| Formula | Space group | System | Method | Theoretical lowest direct bandgap [eV] | experimental value |
|---|---|---|---|---|---|
| Sn4S3Se5 | Cm | +2% biaxial strain in the (100) plane, other dimensions held | DFT-LDA | 0.432 | - |
| zinc-blende GaP | F$\bar{4}$3m | uniaxial strain ε = +1% along [110] | DFT-LDA | 1.925 | unstrained GaP (F-43m): smallest direct gap = 2.9 eV (0 K) |